Computed values

formula	symmetry	system	method	remark	result
CuZnScO3	#156	-	v2-sregTM	-	calculated band gap 0.16 eV
LiY2Cu2	#127	at 2 GPa	DFT-r2SCAN	-	volume change -3.288 %
C4H8N2O2Se	P-1	at 1.5 GPa	r²SCAN+D3(BJ)-ATM	-	hole effective mass (harmonic mean over directions) 2.954 m0
La6Co2Pd	#162	P-31m order with 33% unlike pairs	DFT-r2SCAN	-	cell volume per atom 32.6 Å³ per atom
VCu3	#221	-	DFT-HSE06	doubtful	speed of sound (longitudinal, polycrystalline) 4.798 km/s; transverse sound velocity v_t of the polycrystalline aggregate 2.455 km/s; Debye temperature (elastic) 345.7 K
Mo2HfVN4	R3m	-	SevenNet-l3i5 (machine-learned potential)	without LO-TO splitting	top zone-centre optical mode 683 cm-1
W3S2	#139	-	DFT-r2SCAN	-	calculated band gap 0.00 eV
SrMg2Au2Pb2	#166	on the lattice of SrMg2Au2Sn2	rSCAN	-	mean density of states in a window of roughly ±0.2 eV centred on E_F 0.285 states/eV per atom
In4NAs3	#156	+2% uniaxial strain along [0001]	DFT (LDA)	-	mean density of states in a window of roughly ±0.2 eV centred on E_F 0.121 states/eV per atom
WMo2Se6	#187	-1.5% biaxial strain in the (0001) plane	rev-vdW-DF2	-	ΔE vs. the undeformed cell 6.661 meV/atom; average in-plane normal stress (+ tensile, − compressive) -3.335 GPa
Ti3Mo4	#139	-1.6% biaxial strain in the (001) plane	EAM (force field)	-	cell volume per atom 16.1 Å³ per atom
Ba2CaS3	#164	-	DFT-r2SCAN	-	calculated minimum vertical band gap 2.825 eV